DFT results

Compound  Symmetry  Case  Method  Surface formation energy [J/m^2]
Fe2Co3 (0001)  R-3m  film thickness 4.0 Å  LDA  3.3